DFT results

GaCu$_{3}$Zr$_{2}$ (Fmmm, orthorhombic) / r2SCAN meta-GGA / ΔE$_{f}$: -0.3 eV/atom
C$_{10}$H$_{10}$O$_{4}$S$_{2}$ (P$\bar{1}$, triclinic), 6 GPa / HSE06+D3 / average electron effective mass: 1.20 m_e
GaRu$_{3}$C (Pm$\bar{3}$m, cubic) / SOGGA / cell volume per atom: 12 Å3/atom
AgCu (P4/mmm) / EAM (force field) (remark: doubtful: it relaxed to a cell whose proportions differ from the given one's by over 8%) / cell volume per atom: 15 Å3/atom